Calculated properties

AlInN₂ (No. 115) | r2SCAN meta-GGA | density 5.514 g/cm³ | average nearest-neighbor distance 1.975 angstrom | Al–neighbour distance averaged over the 4 closest atoms 1.920 angstrom | In–neighbour distance averaged over the 4 closest atoms 2.143 angstrom
ZnGePSb (No. 9) | HSE06 hybrid DFT | density 5.031 g/cm³ | average nearest-neighbor distance 2.429 angstrom | a 8.219 angstrom | b-axis length 8.225 angstrom | unit-cell parameter c 6.948 angstrom | angle β between the conventional lattice vectors a and c 125.2 deg
Sr2Bi2Se7 (Imma) | r2SCAN meta-GGA | density 5.624 g/cm³ | average nearest-neighbor distance 2.889 angstrom | a 11.03 angstrom | b-axis length 11.24 angstrom | unit-cell parameter c 10.92 angstrom | average Se-site bond length (first coordination sphere) 2.817 angstrom
MgSi (Cmcm) | r2SCAN meta-GGA | density 2.341 g/cm³ | average nearest-neighbor distance 2.569 angstrom | a 4.090 angstrom | b-axis length 9.971 angstrom | unit-cell parameter c 3.645 angstrom | Mg-site bond length averaged over the 7 nearest neighbours 2.873 angstrom
MoRh2Pt (Cmmm) | r2SCAN meta-GGA | density 14.29 g/cm³ | average nearest-neighbor distance 2.722 angstrom | Mo–neighbour distance averaged over the 12 closest atoms 2.733 angstrom
Ti₂Pb (No. 63) | r2SCAN meta-GGA | density 8.800 g/cm³ | average nearest-neighbor distance 2.890 angstrom | a 3.635 angstrom | b-axis length 13.91 angstrom | unit-cell parameter c 4.521 angstrom | Pb-site bond length averaged over the 12 nearest neighbours 3.056 angstrom
Ga₇As₆Bi (No. 119) | r2SCAN meta-GGA | density 5.683 g/cm³ | average nearest-neighbor distance 2.483 angstrom | a 4.077 angstrom | unit-cell parameter c 40.31 angstrom | Bi-site bond length averaged over the 4 nearest neighbours 2.658 angstrom
CaAl₃ (No. 225) | r2SCAN meta-GGA | density 2.505 g/cm³ | average nearest-neighbor distance 2.964 angstrom | a 6.846 angstrom | Al-site bond length averaged over the 8 nearest neighbours 2.964 angstrom
Sr2ZrTiN4 (P4mm) | r2SCAN meta-GGA | density 4.891 g/cm³ | average nearest-neighbor distance 2.121 angstrom | a 3.958 angstrom | unit-cell parameter c 8.028 angstrom | average Sr-site bond length (first coordination sphere) 3.013 angstrom
half-Heusler NaMgP (F-43m) | r2SCAN meta-GGA | density 2.064 g/cm³ | average nearest-neighbor distance 2.735 angstrom | a 6.316 angstrom | P-site bond length averaged over the 8 nearest neighbours 2.735 angstrom
Ti₂AgAu₅ (No. 65) | r2SCAN meta-GGA | density 14.54 g/cm³ | average nearest-neighbor distance 2.821 angstrom | a 6.086 angstrom | b-axis length 7.336 angstrom | unit-cell parameter c 6.079 angstrom | Au–neighbour distance averaged over the 12 closest atoms 2.899 angstrom
SeTe₂ (No. 1) | HSE06+D3 | density 5.695 g/cm³ | average nearest-neighbor distance 2.617 angstrom | a 4.516 angstrom | b-axis length 7.100 angstrom | unit-cell parameter c 7.113 angstrom | Te-site bond length averaged over the 2 nearest neighbours 2.683 angstrom
Ir₂NiAu₂ (No. 166) | r2SCAN meta-GGA | density 18.64 g/cm³ | average nearest-neighbor distance 2.649 angstrom | a 2.782 angstrom | unit-cell parameter c 33.39 angstrom | Au-site bond length averaged over the 12 nearest neighbours 2.777 angstrom
La₂Ge₂Se (No. 166) | r2SCAN meta-GGA | density 6.393 g/cm³ | average nearest-neighbor distance 2.900 angstrom | a 4.356 angstrom | unit-cell parameter c 23.81 angstrom | Se-site bond length averaged over the 6 nearest neighbours 3.147 angstrom
Ca₂MgTeO₆ (No. 12) | HSE06 hybrid DFT | density 4.656 g/cm³ | average nearest-neighbor distance 2.006 angstrom | a 9.479 angstrom | b-axis length 5.489 angstrom | unit-cell parameter c 5.495 angstrom | angle β between the conventional lattice vectors a and c 125.1 deg
Hg₄Se₃Te (No. 38) | r2SCAN meta-GGA | density 7.809 g/cm³ | average nearest-neighbor distance 2.697 angstrom | a 4.443 angstrom | b-axis length 8.891 angstrom | unit-cell parameter c 12.56 angstrom | Se–neighbour distance averaged over the 4 closest atoms 2.696 angstrom
Hf₂WSi₆ (No. 21) | r2SCAN meta-GGA | density 8.735 g/cm³ | average nearest-neighbor distance 2.576 angstrom | a 4.803 angstrom | b-axis length 8.444 angstrom | unit-cell parameter c 6.650 angstrom | W-site bond length averaged over the 10 nearest neighbours 2.715 angstrom
RhGaBr₆ (No. 5) | HSE06+D3 | density 4.859 g/cm³ | average nearest-neighbor distance 2.479 angstrom | a 6.380 angstrom | b-axis length 11.04 angstrom | unit-cell parameter c 6.642 angstrom | angle β between the conventional lattice vectors a and c 107.8 deg
Mg₃RhAg₂ (No. 123) | r2SCAN meta-GGA | density 6.404 g/cm³ | average nearest-neighbor distance 2.771 angstrom | a 3.153 angstrom | unit-cell parameter c 10.21 angstrom | Rh-site bond length averaged over the 8 nearest neighbours 2.668 angstrom
BaYPt2 (P4/mmm) | r2SCAN meta-GGA | density 10.49 g/cm³ | average nearest-neighbor distance 3.070 angstrom | a 3.602 angstrom | unit-cell parameter c 7.523 angstrom | Ba-site bond length averaged over the 14 nearest neighbours 3.511 angstrom
MgCd₂ZnS₃O (No. 6) | HSE06 hybrid DFT | density 4.297 g/cm³ | average nearest-neighbor distance 2.234 angstrom | a 6.280 angstrom | b-axis length 3.910 angstrom | unit-cell parameter c 6.718 angstrom | angle β between the conventional lattice vectors a and c 91.21 deg
KSi (No. 156) | r2SCAN+D3(BJ) | density 1.671 g/cm³ | average nearest-neighbor distance 2.849 angstrom | a 3.950 angstrom | unit-cell parameter c 9.886 angstrom | average K-site bond length (first coordination sphere) 3.373 angstrom
TaRu₂In (No. 225) | r2SCAN meta-GGA | density 12.99 g/cm³ | average nearest-neighbor distance 2.744 angstrom | a 6.338 angstrom | In-site bond length averaged over the 8 nearest neighbours 2.744 angstrom
chalcopyrite MgSiN₂ | HSE06 hybrid DFT | density 3.171 g/cm³ | average nearest-neighbor distance 1.834 angstrom | a 4.592 angstrom | unit-cell parameter c 7.987 angstrom | Mg-site bond length averaged over the 4 nearest neighbours 2.093 angstrom [lab value: MgSiN2 (Pna21): density 3.12 g/cm³ (X-ray density, X-ray powder diffraction)]
La3InCu4O8 (R-3m) | r2SCAN meta-GGA | density 5.573 g/cm³ | average nearest-neighbor distance 1.942 angstrom | a 7.454 angstrom | unit-cell parameter c 16.98 angstrom | La–neighbour distance averaged over the 6 closest atoms 2.435 angstrom | In–neighbour distance averaged over the 6 closest atoms 2.241 angstrom
Mn3GaN (P4/mmm) | DFT (PBEsol) (remark: not the ground state; doubtful: the cells may be in different spin or electronic states, so their differences needn't come from the stated change) | density 7.902 g/cm³ | average nearest-neighbor distance 2.023 angstrom | a 3.741 angstrom | unit-cell parameter c 3.732 angstrom | Ga-site bond length averaged over the 12 nearest neighbours 2.643 angstrom
MgHg₃Te₄ (No. 115) | HSE06 hybrid DFT | density 6.753 g/cm³ | average nearest-neighbor distance 2.825 angstrom | a 4.635 angstrom | unit-cell parameter c 13.01 angstrom | Hg-site bond length averaged over the 4 nearest neighbours 2.842 angstrom
LaPdGa₂Si (No. 107) | r2SCAN meta-GGA | density 7.052 g/cm³ | average nearest-neighbor distance 2.583 angstrom | a 4.302 angstrom | unit-cell parameter c 10.51 angstrom | Ga-site bond length averaged over the 4 nearest neighbours 2.592 angstrom
Cu3Hg2In3Te8 (P-4) | r2SCAN meta-GGA | density 6.439 g/cm³ | average nearest-neighbor distance 2.663 angstrom | a 6.302 angstrom | unit-cell parameter c 12.71 angstrom | Cu-site bond length averaged over the 4 nearest neighbours 2.589 angstrom
Na2LiNbS4 (P-42m) | r2SCAN meta-GGA | density 1.578 g/cm³ | average nearest-neighbor distance 2.449 angstrom | a 6.878 angstrom | unit-cell parameter c 6.097 angstrom | Nb-site bond length averaged over the 4 nearest neighbours 2.280 angstrom
K₂InTlI₆ (No. 146) | r2SCAN meta-GGA | density 4.210 g/cm³ | average nearest-neighbor distance 3.110 angstrom | a 8.567 angstrom | unit-cell parameter c 21.58 angstrom | In-site bond length averaged over the 6 nearest neighbours 2.952 angstrom
BaCaSnF₈ (No. 8) | r2SCAN meta-GGA | density 4.229 g/cm³ | average nearest-neighbor distance 2.102 angstrom | a 10.26 angstrom | b-axis length 7.745 angstrom | unit-cell parameter c 4.707 angstrom | angle β between the conventional lattice vectors a and c 109.8 deg